At the PET-MAD-S 1.6 (machine-learned potential) level, Pt4ZnAl3 (I4/mmm) shows an arithmetic mean of the Voigt and Reuss shear moduli of 59.72 GPa, an E_Hill of 160.5 GPa, an elastic constant C11 of 252.7 GPa, an elastic constant C12 of 103.6 GPa, an elastic constant C13 of 151.0 GPa and an elastic constant C33 of 222.5 GPa.
At the PET-OMAD-S (machine-learned potential) level, Ta2Re2W3 (Cm) shows an arithmetic mean of the Voigt and Reuss shear moduli of 108.8 GPa, an E_Hill of 289.2 GPa, a highest Γ-point phonon frequency of the simulation cell of 200.1 cm⁻¹, an E_mix (ref. Ta2W5 and Ta2Re5, both C2/m) of -53.99 meV atom⁻¹, a Poisson's ratio (Voigt–Reuss–Hill average) of 0.329 and a polycrystalline longitudinal sound velocity of 4.708 km s⁻¹.
At the MACE-MPA-0 (machine-learned potential) level, V5Mo4Rh (P4/mmm) shows an arithmetic mean of the Voigt and Reuss shear moduli of 67.83 GPa, an E_Hill of 187.0 GPa, an elastic constant C11 of 405.4 GPa, an elastic constant C12 of 182.6 GPa, an elastic constant C13 of 175.9 GPa and an elastic constant C33 of 430.9 GPa.
At the MACE-MPA-0 (machine-learned potential) level, HfNbTaTiC4 (P-1) shows an arithmetic mean of the Voigt and Reuss shear moduli of 209.0 GPa, an E_Hill of 510.4 GPa, a highest Γ-point phonon frequency of the simulation cell of 725.9 cm⁻¹, an E_mix (ref. HfNbTi2C4 and HfNbTa2C4, both C2/m) of -16.14 meV atom⁻¹, a Poisson's ratio (Voigt–Reuss–Hill average) of 0.221 and a polycrystalline longitudinal sound velocity of 7.619 km s⁻¹.
According to PET-MAD-S 1.6 (machine-learned potential), CdSb2 (P-3m1) has an arithmetic mean of the Voigt and Reuss shear moduli of 19.36 GPa, an E_Hill of 50.43 GPa, an elastic constant C11 of 75.03 GPa, an elastic constant C12 of 24.60 GPa, an elastic constant C13 of 32.71 GPa and an elastic constant C33 of 54.08 GPa.
According to MACE-MPA-0 (machine-learned potential), Cs2Bi2O5 (P1) (remark: doubtful: it relaxed to a cell whose proportions differ from the given one's by over 8%) has an arithmetic mean of the Voigt and Reuss shear moduli of 8.96 GPa, an E_Hill of 23.04 GPa, a Poisson's ratio (Voigt–Reuss–Hill average) of 0.286, a polycrystalline longitudinal sound velocity of 2.273 km s⁻¹, a transverse acoustic velocity vT in polycrystalline form of 1.244 km s⁻¹ and a θD^el of 142.5 K.
At the PET-OMat-S+D3(BJ) (machine-learned potential) level, LiNaPb2BrCl5 (P1) shows an arithmetic mean of the Voigt and Reuss shear moduli of 7.98 GPa, an E_Hill of 21.30 GPa, a highest Γ-point phonon frequency of the simulation cell of 250.2 cm⁻¹, an E_mix (ref. LiNaPb2Cl6 and LiNaPb2Br6, both R3) of 0.154 meV atom⁻¹, a Poisson's ratio (Voigt–Reuss–Hill average) of 0.335 and a polycrystalline longitudinal sound velocity of 2.713 km s⁻¹.
According to PBEsol, Cs2SrCdAs2 (P-4m2) has an arithmetic mean of the Voigt and Reuss shear moduli of 11.68 GPa, an E_Hill of 29.83 GPa, an elastic constant C11 of 43.26 GPa, an elastic constant C12 of 16.29 GPa, an elastic constant C13 of 13.27 GPa and an elastic constant C33 of 31.71 GPa.
At the SevenNet-0 (machine-learned potential) level, Ge2SnTe4 (C2/m) shows an arithmetic mean of the Voigt and Reuss shear moduli of 11.43 GPa, an E_Hill of 30.35 GPa, a Poisson's ratio (Voigt–Reuss–Hill average) of 0.327, a polycrystalline longitudinal sound velocity of 2.772 km s⁻¹, a transverse acoustic velocity vT in polycrystalline form of 1.404 km s⁻¹ and a θD^el of 148.1 K.
At the PET-OMAD-S+D3(BJ) (machine-learned potential) level, Sc2Sb2Se3Te3 (Cm) shows an arithmetic mean of the Voigt and Reuss shear moduli of 30.78 GPa, an E_Hill of 76.64 GPa and a Poisson's ratio (Voigt–Reuss–Hill average) of 0.245.
According to PBEsol, AuAsO4 (I-4) has an arithmetic mean of the Voigt and Reuss shear moduli of 33.07 GPa, an E_Hill of 81.73 GPa, an elastic constant C11 of 176.6 GPa, an elastic constant C12 of -34.19 GPa and an elastic constant C13 of 37.33 GPa.
At the PET-MAD-S 1.6 (machine-learned potential) level, Hg4Sn2SiGeAs8 (Amm2) shows an arithmetic mean of the Voigt and Reuss shear moduli of 25.20 GPa, an E_Hill of 66.45 GPa, a highest Γ-point phonon frequency of the simulation cell of 364.1 cm⁻¹, an E_mix (ref. Hg2SnSiAs4 and Hg2SnGeAs4, both I-42m) of 0.644 meV atom⁻¹, a Poisson's ratio (Voigt–Reuss–Hill average) of 0.318 and a polycrystalline longitudinal sound velocity of 3.734 km s⁻¹.
According to PET-OMat-S (machine-learned potential), Fe2Pt5Ni3 (C2/m) has an arithmetic mean of the Voigt and Reuss shear moduli of 106.1 GPa, an E_Hill of 271.0 GPa, a highest Γ-point phonon frequency of the simulation cell of 246.4 cm⁻¹, a Poisson's ratio (Voigt–Reuss–Hill average) of 0.277, a polycrystalline longitudinal sound velocity of 4.656 km s⁻¹ and a transverse acoustic velocity vT in polycrystalline form of 2.584 km s⁻¹.
At the MACE-MPA-0 (machine-learned potential) level, BaAg2SnTe2SSe (P1) shows an arithmetic mean of the Voigt and Reuss shear moduli of 9.16 GPa, an E_Hill of 24.11 GPa, a highest Γ-point phonon frequency of the simulation cell of 295.8 cm⁻¹, a Poisson's ratio (Voigt–Reuss–Hill average) of 0.316, a polycrystalline longitudinal sound velocity of 2.474 km s⁻¹ and a transverse acoustic velocity vT in polycrystalline form of 1.284 km s⁻¹.
According to PET-OMat-S (machine-learned potential), MgZn2Se3 (I-4m2) has an arithmetic mean of the Voigt and Reuss shear moduli of 22.89 GPa, an E_Hill of 59.83 GPa, an elastic constant C11 of 89.02 GPa, an elastic constant C12 of 23.70 GPa, an elastic constant C13 of 41.90 GPa and an elastic constant C33 of 72.25 GPa.
According to PBEsol, Ti4Co3IrAs4 (P-43m) has an arithmetic mean of the Voigt and Reuss shear moduli of 86.34 GPa, an E_Hill of 223.4 GPa, a highest Γ-point phonon frequency of the simulation cell of 332.2 cm⁻¹, an E_mix (ref. TiIrAs and TiCoAs, both F-43m) of 21.89 meV atom⁻¹, a Poisson's ratio (Voigt–Reuss–Hill average) of 0.294 and a polycrystalline longitudinal sound velocity of 6.084 km s⁻¹.
According to r²SCAN, MgHgS2 (Pmn2_1) has an arithmetic mean of the Voigt and Reuss shear moduli of 17.77 GPa, an E_Hill of 48.44 GPa, a Poisson's ratio (Voigt–Reuss–Hill average) of 0.363, a polycrystalline longitudinal sound velocity of 4.087 km s⁻¹, a transverse acoustic velocity vT in polycrystalline form of 1.895 km s⁻¹ and a θD^el of 219.5 K.
At the PBEsol level, Rb2PtC6N6 (P-31m) shows an arithmetic mean of the Voigt and Reuss shear moduli of 4.96 GPa, an E_Hill of 13.41 GPa, an elastic constant C11 of 19.84 GPa, an elastic constant C12 of 12.02 GPa, an elastic constant C13 of 13.48 GPa and an elastic constant C33 of 17.31 GPa.
According to MACE-MPA-0 (machine-learned potential), Ni4Cu3Al7 (Amm2) has an arithmetic mean of the Voigt and Reuss shear moduli of 49.33 GPa, an E_Hill of 133.7 GPa and a Poisson's ratio (Voigt–Reuss–Hill average) of 0.355.
At the PET-OMAD-S (machine-learned potential) level, SnGe14Si (P3m1) shows an arithmetic mean of the Voigt and Reuss shear moduli of 37.09 GPa, an E_Hill of 92.29 GPa, an elastic constant C11 of 111.1 GPa, an elastic constant C12 of 36.39 GPa, an elastic constant C13 of 29.33 GPa and an elastic constant C33 of 129.2 GPa.
At the MACE-MPA-0 (machine-learned potential) level, Mo2Pd10CuAg3 (Amm2) shows an arithmetic mean of the Voigt and Reuss shear moduli of 62.44 GPa, an E_Hill of 165.0 GPa, a highest Γ-point phonon frequency of the simulation cell of 215.9 cm⁻¹, an E_mix (ref. MoPd5Ag2 and MoPd5Cu2, both I4/mmm) of 12.80 meV atom⁻¹, a Poisson's ratio (Voigt–Reuss–Hill average) of 0.321 and a polycrystalline longitudinal sound velocity of 4.655 km s⁻¹.
At the PBEsol level, NaLiPb2S3 (Cm) shows an arithmetic mean of the Voigt and Reuss shear moduli of 15.05 GPa, an E_Hill of 36.98 GPa, a highest Γ-point phonon frequency of the simulation cell of 363.1 cm⁻¹, a Poisson's ratio (Voigt–Reuss–Hill average) of 0.229, a polycrystalline longitudinal sound velocity of 2.919 km s⁻¹ and a transverse acoustic velocity vT in polycrystalline form of 1.731 km s⁻¹.
At the EAM (force field) level, FeCo4Pd5 (Pmmm) shows an arithmetic mean of the Voigt and Reuss shear moduli of 61.72 GPa, an E_Hill of 167.0 GPa, a highest Γ-point phonon frequency of the simulation cell of 256.5 cm⁻¹, a Poisson's ratio (Voigt–Reuss–Hill average) of 0.353, a polycrystalline longitudinal sound velocity of 5.123 km s⁻¹ and a transverse acoustic velocity vT in polycrystalline form of 2.441 km s⁻¹.
According to PET-MAD-S 1.6+D3(BJ) (machine-learned potential), BaSrPt2Te2 (Imm2) has an arithmetic mean of the Voigt and Reuss shear moduli of 27.78 GPa, an E_Hill of 72.95 GPa, a highest Γ-point phonon frequency of the simulation cell of 187.3 cm⁻¹, an E_mix (ref. BaPtTe and SrPtTe, both P63/mmc) of 10.24 meV atom⁻¹, a Poisson's ratio (Voigt–Reuss–Hill average) of 0.313 and a polycrystalline longitudinal sound velocity of 3.411 km s⁻¹.